At the SCAN level, Pd2GeSi in Pmc21 (+3% biaxial strain in the (001) plane) shows a theoretical band gap of 0.00 eV.

At the DFT-PBEsol level, NbZrC in P3m1 shows a theoretical band gap of 0.00 eV.

According to HSE06@PBE, an isolated sheet of ordered BiSbS1.5TeSe0.5 has a theoretical band gap of 1.34 eV.

At the DFT-PBEsol level, AuNaTe4 in P2/c shows a theoretical band gap of 0.42 eV.